formula  case  theory  remark  result
intermediate in the aqueous cleavage of the Si-C bond of Si(OH)3-CH2Cl (a cluster model of a low-k film, as made or after a plasma) by HF2⁻  3 further explicit waters, etchant at 1 mol/L, associative path; at this point: adduct  ωB97M-V/SMD//B3LYP-D4  -  bond order (Wiberg) of the Si–C linkage to the departing fragment 0.71; partial charge on the central Si from IAO population analysis 1.83 e; net atomic charge of the leaving C from IAO population analysis -0.69 e; new-bond Si–F Wiberg index 0.47
second transition state in the aqueous cleavage of the Si-C bond of Si(OH)3-CH2SiH3 (a cluster model of SiC or SiCO) by HF2⁻  6 further explicit waters, etchant at 1 mol/L, associative path; at this point: Si-C breaks and 3 H transfers  ωB97M-V/SMD//B3LYP-D4  -  bond order (Wiberg) of the Si–C linkage to the departing fragment 0.16; partial charge on the central Si from IAO population analysis 1.94 e; net atomic charge of the leaving C from IAO population analysis -1.22 e
intermediate in the aqueous cleavage of the Si-C bond of Si(OH)3-CH2Si(OH)3 (a cluster model of SiC or SiCO) by OH⁻  3 further explicit waters, etchant at 1 mol/L, associative path; at this point: adduct  ωB97M-V/SMD//B3LYP-D4  -  bond order (Wiberg) of the Si–C linkage to the departing fragment 0.71; partial charge on the central Si from IAO population analysis 1.77 e; net atomic charge of the leaving C from IAO population analysis -1.19 e
first transition state in the aqueous oxidation of the Si-C bond of Si(OH)3-CH2SiH3 (a cluster model of SiC or SiCO) by H2O2 with F⁻  3 further explicit waters, etchant at 1 mol/L, its parts already together, multistep oxidation; at this point: Si-O forms and H transfer  ωB97M-V/SMD//B3LYP-D4  -  bond order (Wiberg) of the Si–C linkage to the departing fragment 0.77; partial charge on the central Si from IAO population analysis 1.77 e; net atomic charge of the leaving C from IAO population analysis -1.12 e; Wiberg index of the developing Si···O bond 0.29
intermediate in the aqueous cleavage of the Si-C bond of SiF3-CH(SiH3)2 (a cluster model of SiC or SiCO) by HF  3 further explicit waters, etchant at 1 mol/L, associative path; at this point: adduct  ωB97M-V/SMD//B3LYP-D4  -  bond order (Wiberg) of the Si–C linkage to the departing fragment 0.74; partial charge on the central Si from IAO population analysis 1.96 e; net atomic charge of the leaving C from IAO population analysis -1.31 e
intermediate in the aqueous cleavage of the Si-C bond of Si(OSiH3)(OH)2-CH3 (a cluster model of a low-k organosilicate) by HF2⁻  3 further explicit waters, etchant at 1 mol/L, associative path; at this point: adduct  ωB97M-V/SMD//B3LYP-D4  -  bond order (Wiberg) of the Si–C linkage to the departing fragment 0.78; partial charge on the central Si from IAO population analysis 1.83 e; net atomic charge of the leaving C from IAO population analysis -0.93 e; new-bond Si–F Wiberg index 0.50
the intermediate in the aqueous cleavage of the Si-C bond of Si(OSiH3)2(OH)-CH3 (a cluster model of a low-k organosilicate) by HF2⁻  3 further explicit waters, etchant at 1 mol/L, associative path; at this point: adduct  ωB97M-V/SMD//B3LYP-D4  -  bond order (Wiberg) of the Si–C linkage to the departing fragment 0.79; partial charge on the central Si from IAO population analysis 1.82 e; net atomic charge of the leaving C from IAO population analysis -0.92 e; new-bond Si–F Wiberg index 0.50
second intermediate in the aqueous cleavage of the Si-C bond of Si(OSiH3)(OH)2-CH3 (a cluster model of a low-k organosilicate) by water  3 further explicit waters, in pure water, associative path; at this point: adduct  ωB97M-V/SMD//B3LYP-D4  -  bond order (Wiberg) of the Si–C linkage to the departing fragment 0.78; partial charge on the central Si from IAO population analysis 1.79 e; net atomic charge of the leaving C from IAO population analysis -0.93 e
first transition state in the aqueous cleavage of the Si-C bond of SiF3-CH3 (a cluster model of a low-k organosilicate) by water (helped by ethylenediamine)  3 further explicit waters, etchant at 1 mol/L, associative path; at this point: Si-O forms and H transfer  ωB97M-V/SMD//B3LYP-D4  -  bond order (Wiberg) of the Si–C linkage to the departing fragment 0.85; partial charge on the central Si from IAO population analysis 2.00 e; net atomic charge of the leaving C from IAO population analysis -0.95 e; Wiberg index of the developing Si···O bond 0.06
first transition state in the aqueous cleavage of the Si-C bond of Si(OH)3-CH2SiH3 (a cluster model of SiC or SiCO) by HF2⁻  no further explicit waters, etchant at 1 mol/L, associative path; at this point: Si-F forms  ωB97M-V/SMD//B3LYP-D4  -  bond order (Wiberg) of the Si–C linkage to the departing fragment 0.75; partial charge on the central Si from IAO population analysis 1.81 e; net atomic charge of the leaving C from IAO population analysis -1.12 e; Wiberg index of the developing Si···F bond 0.22
the second transition state in the aqueous oxidation of the Si-C bond of Si(OSiH3)3-CH3 (a cluster model of a low-k organosilicate) by peracetic acid  3 further explicit waters, etchant at 1 mol/L, multistep oxidation; at this point: C-O forms, Si-C breaks, O-O breaks and H transfer  ωB97M-V/SMD//B3LYP-D4  probably too high, as this functional overestimates saddles with a long O-O bond  bond order (Wiberg) of the Si–C linkage to the departing fragment 0.51; partial charge on the central Si from IAO population analysis 1.79 e; net atomic charge of the leaving C from IAO population analysis -0.78 e
first transition state in the aqueous oxidation of the Si-C bond of Si(OSiH3)3-CH3 (a cluster model of a low-k organosilicate) by H2O2 with F⁻  3 further explicit waters, etchant at 1 mol/L, its parts already together, multistep oxidation; at this point: Si-O forms and H transfer  ωB97M-V/SMD//B3LYP-D4  -  bond order (Wiberg) of the Si–C linkage to the departing fragment 0.81; partial charge on the central Si from IAO population analysis 1.76 e; net atomic charge of the leaving C from IAO population analysis -0.90 e; Wiberg index of the developing Si···O bond 0.22
second transition state in the aqueous oxidation of the Si-C bond of Si(OH)3-CH2SiH3 (a cluster model of SiC or SiCO) by peracetic acid  3 further explicit waters, etchant at 1 mol/L, multistep oxidation; at this point: C-O forms, Si-C breaks, O-O breaks and 3 H transfers  ωB97M-V/SMD//B3LYP-D4  probably too high, as this functional overestimates saddles with a long O-O bond  bond order (Wiberg) of the Si–C linkage to the departing fragment 0.46; partial charge on the central Si from IAO population analysis 1.83 e; net atomic charge of the leaving C from IAO population analysis -0.97 e
second transition state in the aqueous cleavage of the Si-C bond of Si(OH)3-CH2CH2SiH3 (a cluster model of SiC or SiCO) by HF  3 further explicit waters, etchant at 1 mol/L, associative path; at this point: Si-C breaks and 2 H transfers  ωB97M-V/SMD//B3LYP-D4  -  bond order (Wiberg) of the Si–C linkage to the departing fragment 0.40; partial charge on the central Si from IAO population analysis 1.87 e; net atomic charge of the leaving C from IAO population analysis -0.72 e
intermediate in the aqueous cleavage of the Si-C bond of SiF-CH2 at a corner of the cage Si4(CH2)6, whose other corners bear H (a cluster model of SiC) by HF2⁻  3 further explicit waters, etchant at 1 mol/L, associative path; at this point: adduct  ωB97M-V/SMD//B3LYP-D4  -  bond order (Wiberg) of the Si–C linkage to the departing fragment 0.69; partial charge on the central Si from IAO population analysis 1.61 e; net atomic charge of the leaving C from IAO population analysis -1.10 e
first transition state in the aqueous cleavage of the Si-C bond of Si(OH)3-C(SiH3)3 (a cluster model of SiC or SiCO) by HF2⁻  3 further explicit waters, etchant at 1 mol/L, associative path; at this point: Si-F forms  ωB97M-V/SMD//B3LYP-D4  -  bond order (Wiberg) of the Si–C linkage to the departing fragment 0.71; partial charge on the central Si from IAO population analysis 1.82 e; net atomic charge of the leaving C from IAO population analysis -1.45 e; Wiberg index of the developing Si···F bond 0.15
the intermediate in the aqueous cleavage of the Si-C bond of SiF3-CH3 (a cluster model of a low-k organosilicate) by acid hydrolysis with H3O⁺  6 further explicit waters, etchant at 1 mol/L, associative path; at this point: adduct  ωB97M-V/SMD//B3LYP-D4  -  bond order (Wiberg) of the Si–C linkage to the departing fragment 0.79; partial charge on the central Si from IAO population analysis 1.90 e; net atomic charge of the leaving C from IAO population analysis -0.93 e; new-bond Si–O Wiberg index 0.69
intermediate in the aqueous cleavage of the Si-C bond of Si(CH2SiH3)F2-CH2SiH3 (a cluster model of SiC or SiCO) by OH⁻  3 further explicit waters, etchant at 1 mol/L, associative path; at this point: adduct  ωB97M-V/SMD//B3LYP-D4  -  bond order (Wiberg) of the Si–C linkage to the departing fragment 0.76; partial charge on the central Si from IAO population analysis 1.75 e; net atomic charge of the leaving C from IAO population analysis -1.10 e; new-bond Si–O Wiberg index 0.66
first transition state in the aqueous oxidation of the Si-C bond of Si(OH)3-CH2SiH3 (a cluster model of SiC or SiCO) by HO2⁻  3 further explicit waters, etchant at 1 mol/L, multistep oxidation; at this point: Si-O forms  ωB97M-V/SMD//B3LYP-D4  -  bond order (Wiberg) of the Si–C linkage to the departing fragment 0.75; partial charge on the central Si from IAO population analysis 1.79 e; net atomic charge of the leaving C from IAO population analysis -1.12 e; Wiberg index of the developing Si···O bond 0.20
Si(OH)3-CH2SiH3 in water  unreacted, with the bond to be attacked shown as a dash  ωB97M-V/SMD//B3LYP-D4  -  bond order (Wiberg) of the Si–C linkage to the departing fragment 0.78; partial charge on the central Si from IAO population analysis 1.86 e; net atomic charge of the leaving C from IAO population analysis -1.14 e; ε_HOMO -10.857 eV; orbital energy of the possibly diffuse LUMO 0.716 eV
first transition state in the aqueous cleavage of the Si-C bond of Si(OH)F2-CH2SiH3 (a cluster model of SiC or SiCO) by F⁻  3 further explicit waters, etchant at 1 mol/L, associative path; at this point: Si-F forms  ωB97M-V/SMD//B3LYP-D4  -  bond order (Wiberg) of the Si–C linkage to the departing fragment 0.78; partial charge on the central Si from IAO population analysis 1.92 e; net atomic charge of the leaving C from IAO population analysis -1.14 e; Wiberg index of the developing Si···F bond 0.17
intermediate in the aqueous cleavage of the Si-C bond of Si(OH)3-CH2OH (a cluster model of a low-k film, as made or after a plasma) by HF  3 further explicit waters, etchant at 1 mol/L, associative path; at this point: adduct  ωB97M-V/SMD//B3LYP-D4  -  bond order (Wiberg) of the Si–C linkage to the departing fragment 0.75; partial charge on the central Si from IAO population analysis 1.82 e; net atomic charge of the leaving C from IAO population analysis -0.48 e; new-bond Si–F Wiberg index 0.51
the intermediate in the aqueous cleavage of the Si-C bond of Si(OSiH3)3-CH3 (a cluster model of a low-k organosilicate) by water (helped by ethylenediamine)  3 further explicit waters, etchant at 1 mol/L, associative path; at this point: adduct  ωB97M-V/SMD//B3LYP-D4  -  bond order (Wiberg) of the Si–C linkage to the departing fragment 0.77; partial charge on the central Si from IAO population analysis 1.74 e; net atomic charge of the leaving C from IAO population analysis -0.91 e
the second transition state in the aqueous cleavage of the Si-C bond of Si(CH2SiH3)2(OH)-CH2SiH3 (a cluster model of SiC or SiCO) by HF2⁻  3 further explicit waters, etchant at 1 mol/L, associative path; at this point: Si-C breaks and H transfer  ωB97M-V/SMD//B3LYP-D4  -  bond order (Wiberg) of the Si–C linkage to the departing fragment 0.18; partial charge on the central Si from IAO population analysis 1.71 e; net atomic charge of the leaving C from IAO population analysis -1.20 e